Simulation summary

crystal & space group & case & method & mean atomic volume [Å^3/atom] \\
\hline
CdZn5SSe5 & Pm & - & DFT (LDA) & 22.5 \\
Ba2TiSnSe6 & Fm-3m & - & DFT (LDA) & 26.4 \\
Fe3WSi2 & No. 123 & under uniaxial strain of +1.5% in the [100] direction & DFT-r2SCAN & 11.1 \\
IrHf2 & No. 123 & - & MS0 & 18.3 \\
Nb2SnSrO8 & No. 12 & - & mBEEF & 16.7 \\
antiperovskite Na3OI & - & - & WC & 20.5 \\
AgKH2 & No. 12 & - & AM05 & 19.5 \\
TiSnS2Se2 & No. 156 & 8 GPa & DFT (LDA) & 18.9 \\